1. Si(110) covered by Zr$_5$Si$_3$, with segregated Hf: r2SCAN with HSE06 band edges (remark: this method failed its lab check) Schottky barrier to the conduction band 0.30 eV, Schottky barrier to the valence band 0.82 eV
2. Fm-3m Pt(100) on Cmcm Ta3N5(023): r2SCAN+rVV10 with HSE06 band edges (remark: this method failed a lab check: a barrier's change between two metals on one substrate) Schottky barrier to the conduction band 0.75 eV, Schottky barrier to the valence band 1.49 eV